First-principles data

r2SCAN+rVV10 run on hydroxylated monoclinic HfO2(-111), with 2.3 terminal OH and 2.3 bridging OH per nm², surface Hf atom (bonded to 6 O, and to Cl of the adsorbate; 1.8 Å below the adsorbate-free surface's top heavy atom; one of 2 alike) beside intact adsorbed SiCl4, coverage 0.76 per nm² (remark: at best metastable, as a reacted form is lower) finished: min. Hf-O bond distance = 2.04 Å, longest Hf–O bond length = 2.26 Å, substrate–adsorbate bond distance d(Hf–Cl) = 2.70 Å